Calculated properties

formula  space group  system  theory  remark  result
low-cristobalite SiO2(101) (NH2 coverage: 4.9 nm⁻²)  -  band of the rock of CH3 bonded to N (mixed with the rock of CH3 bonded to C; the lower in wavenumber of 2 such; 5 modes per cell) at the reacting site after the step N-H* + Hf(NEtMe)4 → N-Hf(NEtMe)3* + HNEtMe, in-plane cell area of 1.6 nm²  r2SCAN+rVV10  such values missed their lab check in r2SCAN+rVV10; one of several forms of this termination; the product may have lower forms  intensity-weighted band center in the harmonic approximation 1106 1/cm; harmonic wavenumber ν̃ of the deuterated analogue (D instead of H) 869 1/cm
gas-phase dissociation AlCl3(thf) → AlCl3 + THF  -  thf: tetrahydrofuran  B2GP-PLYP-D3(BJ)//ωB97X-D3(BJ)  not checked against measurements  bond dissociation energy D_0 1.65 eV
HfSiO4 (hafnium silicate)  I41/amd  phosphorus on the silicon site, charge +1, atom: O with 1 P at 1.54 Å and 2 Hf at 2.21 to 2.35 Å, 1.5 Å from the defect  r2SCAN ΔSCF  such values missed their lab check  O 1s core-level shift (CLS) referenced to the ideal bulk crystal 1.43 eV; O 1s BE shift due to initial-state effects, relative to the perfect lattice 1.28 eV; final-state contribution to the O 1s core-level shift relative to the perfect crystal 0.15 eV
gas-phase negative ion formation via e⁻ + SeCl(NCO) → Se(NCO) + Cl⁻  -  -  ωB97M-V//ωB97X-D3(BJ)  not checked against measurements  thermodynamic threshold (T = 0 K) -1.11 eV